Simulation summary

monoclinic AlZnSbTe (Cm) by r2SCAN => density 4.88 g/cm3, ΔE vs. competing phases 26 meV/atom, cohesive energy of the solid 2.86 eV per atom
orthorhombic Ga₅Zr₁₁ (Amm2) by r2SCAN => density 6.78 g/cm3, ΔE vs. competing phases 67 meV/atom, cohesive energy of the solid 5.23 eV per atom, DOS at the Fermi level 0.89 per eV per atom
cubic ordered SrI₀.₅Cl₁.₅ (Pn3̄m) by r²SCAN+rVV10 => density 3.53 g/cm3, ΔE vs. competing phases 131 meV/atom, cohesive energy of the solid 4.12 eV per atom
tetragonal AlCa₂Si₃H₂ (P4̄m2) by r2SCAN => density 2.41 g/cm3, cohesive energy of the solid 3.65 eV per atom, DOS at the Fermi level 0.08 per eV per atom